First-principles data

Q: What does DFT (PBEsol) give for MnNiSn in P63/mmc?
A: The ΔHf is -0.09 eV per atom.

Task: estimate the r2SCAN+rVV10 result for rhombohedral Fe2BaP2O8 in R-3.
Answer: ΔHf -2.44 eV per atom

Task: estimate the DFT (PBEsol) result for CsAu2F7 in C2/c.
Answer: ΔHf -1.48 eV per atom

Q: What does DFT (PBEsol) give for monoclinic SnInCu3Pd4 in Cm?
A: The ΔHf is -0.34 eV per atom.

Q: What does HSE06 hybrid DFT give for MgRuNiGa in F-43m (remark: doubtful: it includes the strain energy of another functional's geometry)?
A: The ΔHf is -0.35 eV per atom.

Task: estimate the r2SCAN meta-GGA result for Sc4RuAg3 in P4/mmm.
Answer: ΔHf -0.40 eV per atom

Q: What does MACE-MPA-0 (machine-learned potential) give for trigonal Ti2TaSiC4 in P3m1?
A: The ΔHf is -0.13 eV per atom.

Q: What does mBEEF give for SrPd2P4 in I4/mmm (remark: doubtful: it includes the strain energy of another functional's geometry)?
A: The ΔHf is -0.68 eV per atom.